Calculated properties

Within r2SCAN+rVV10, the reaction H* + H* → H2(g) (recombinative desorption) at two bonded surface atoms (Ga-H and P-H) on otherwise clean GaP(110) (1.25 nm² cell) (remark: its k-points omit Γ, so the gap may be too wide) is found to have a lowest unoccupied level of the slab (after the step, with any gaseous product gone, relative to vacuum) of -3.93 eV.

Within HSE06-D3(BJ)//r2SCAN+rVV10, the reaction N-AlMeCl* + N2H4 → N-AlCl(NHNH2)* + CH4 (co-reactant's ligand exchange; following N-H* + AlMe2Cl → N-AlMeCl* + CH4; the grafted Al is bonded to one N and two NH2 of the surface) on β-phase Si3N4(0001) at coverages of 6.0 NH2 nm⁻² and 6.0 NH nm⁻² (simulation box cross-sectional area: 1.50 nm2) is found to have a lowest unoccupied level of the slab (after the step, with any gaseous product gone, relative to vacuum) of -0.82 eV.

The reaction O-Ta(NtBu)(NEtMe)2* + H2O → O-Ta(NtBu)(NEtMe)(OH)* + HNEtMe (co-reactant's ligand exchange; following O-H* + Ta(NtBu)(NEtMe)3 → O-Ta(NtBu)(NEtMe)2* + HNEtMe; the grafted Ta is bonded to one O of the surface) on α-cristobalite SiO2(101) with 4.9 single silanols per nm² (1.63 nm² cell) was studied in HSE06-D3(BJ)//r2SCAN+rVV10 (remark: the reference surface relaxed to a lower form), where its lowest unoccupied level of the slab (after the step, with any gaseous product gone, relative to vacuum) equals -1.35 eV.